DFT results

- monoclinic La₃BiO₃ in C2/m, monoclinic: DFT (r2SCAN) average volume per atom 23 Å³ per atom
- stannite Cu₂HgSiTe₄ in I4̄2m, tetragonal: WC average volume per atom 28 Å³ per atom